DFT results

With PBEsol ΔSCF on r2SCAN+rVV10 geometries, we obtain for a C atom (in C2H6Al; bonded to 3 H and Al; one of 2 alike) of reacted AlMe3 (split into C2H6Al (on O) and C2H6 (with CH3 from the slab, with no bond to the surface)) on α-cristobalite SiO2(101) with 4.9 OCH3 per nm² (coverage 0.61 per nm²) (remark: its lab check passed, but had no case like this; other products may be lower) an E$_{B}$(C 1s) (adsorbate-free surface E$_{vac}$ = 0, calibrated to one experimental line) of 287.70 eV.
With HSE06 ΔSCF on r2SCAN+rVV10 geometries, we obtain for a C atom (bonded to 2 H, C and Ga, and to Hf of the surface) of intact adsorbed GaEt3 on bare monoclinic HfO2(001) (coverage 0.95 per nm²) (remark: its lab check passed, but had no case like this; the surface is metastable, as it has a lower form) an E$_{B}$(C 1s) (adsorbate-free surface E$_{vac}$ = 0, calibrated to one experimental line) of 289.34 eV.
With HSE06 ΔSCF on r2SCAN+rVV10 geometries, we obtain for a C atom (bonded to 3 H and C) of intact adsorbed HexSH on amorphous Al2O3 with 7.2 OH per nm² (coverage 0.45 per nm²) (remark: its lab check passed, but had no case like this; one small patch, and a learned potential made the glass; the surface is metastable, as it has a lower form) an E$_{B}$(C 1s) (adsorbate-free surface E$_{vac}$ = 0, calibrated to one experimental line) of 289.42 eV.
Calculations on a C atom (in C6H18HfN3; bonded to 3 H and N; C-N 1.46 Å; one of 4 alike) of the adsorbed product of the step Hf(NMe2)3* → Hf(NMe2)2* + NMe2* (earlier: Hf(NMe2)4 dissociates at its bond to NMe2) on bare Ge(100), with buckled dimers (p(2×2)) (coverage 0.78 per nm²) with HSE06 ΔSCF on r2SCAN+rVV10 geometries (remark: its lab check passed, but had no case like this; the product may have lower forms) yield an E$_{B}$(C 1s) (adsorbate-free surface E$_{vac}$ = 0, calibrated to one experimental line) of 291.31 eV.
With PBEsol ΔSCF on r2SCAN+rVV10 geometries, we obtain for a C atom (in C2H6Pt; bonded to 3 H and Pt) of reacted Pt(MeCp)Me3 (split into C2H6Pt (on Ni and Si), C6H7 (on Ni and Si) and CH3 (on Si)) on bare NiSi(010), in the setting Pnma, whose b is the shortest axis (coverage 0.89 per nm²) (remark: its lab check passed, but had no case like this; the thin slab distorts; the surface is metastable, as it has a lower form; other products may be lower) a BE(C 1s) relative to the Fermi edge with single-line experimental calibration of 283.53 eV.
With r2SCAN ΔSCF on r2SCAN+rVV10 geometries, we obtain for a C atom (in C14H18Ru; bonded to 2 C and Ru, and to Ru of the surface) of reacted Ru(EtCp)2 (rearranged) on adsorbate-free Ru(0001) (coverage 0.99 per nm²) (remark: its lab check passed, but had no case like this; other products may be lower) a BE(C 1s) relative to the Fermi edge with single-line experimental calibration of 283.76 eV.
With PBEsol ΔSCF on r2SCAN+rVV10 geometries, we obtain for a C atom (bonded to H, 2 C and Mg, and to Mo of the surface; one of 2 alike) of intact adsorbed MgCp2 on adsorbate-free Mo(110) (coverage 0.89 per nm²) (remark: its lab check passed, but had no case like this; partly dissociated, with a bond stretched by over 18%) a BE(C 1s) relative to the Fermi edge with single-line experimental calibration of 284.42 eV.
With r2SCAN ΔSCF on r2SCAN+rVV10 geometries, we obtain for a C atom (in C3H7AlO; bonded to 3 H and C; 1.6 Å above the adsorbate-free surface's top heavy atom) of the adsorbed product of the step O-H* + O-AlMe(OiPr)* → (O)2Al(OiPr)* + CH4 (earlier: AlMe2(OiPr) monomer binds at O-H and loses Me as CH4) on OH-terminated amorphous Ta$_{2}$O$_{5}$ (4.7 OH nm⁻²) (coverage 0.79 per nm²) (remark: its lab check passed, but had no case like this; one small patch, and a learned potential made the glass; the surface is metastable, as it has a lower form; the product may have lower forms) an E$_{B}$(C 1s) (adsorbate-free surface E$_{vac}$ = 0, calibrated to one experimental line) of 289.72 eV.